DFT results

SCAN gives Ta5NbN6 in P-62m (remark: doubtful: it includes the strain energy of another functional's geometry) an energy of mixing ΔE_mix (reference states: TaN and NbN, both in space group P-62m) of -5.766 meV/atom.
RPBE predicts that TaNb5N6 in P-6 (remark: doubtful: it includes the strain energy of another functional's geometry) has an energy of mixing ΔE_mix (reference states: TaN and NbN, both in space group P-62m) of -6.207 meV/atom.